Calculations on the reaction 11/2 AlH3(N(CH3)3)(g) + TaCl5(g) → Al3Ta(s) + 5/2 AlHCl2(g) + 11/2 N(CH3)3(g) + 7 H2(g) with CCSD(T) with measured sublimation enthalpies and rev-vdW-DF2's formation energy of the solid yield a reaction enthalpy at 298 K of -1.56 eV.
Calculations on the reaction Co(acac)3(g) + 1/2 H2(g) + 2 SiH4(g) → CoSi2(s) + 2 CH2CO(g) + 5 C2H4(g) + CO(g) + 3 H2O(g) (acac: acetylacetonate) with ωB97M-V with measured sublimation enthalpies and rev-vdW-DF2's formation energy of the solid (remark: this method missed its lab check) yield a reaction enthalpy at 298 K of 3.10 eV.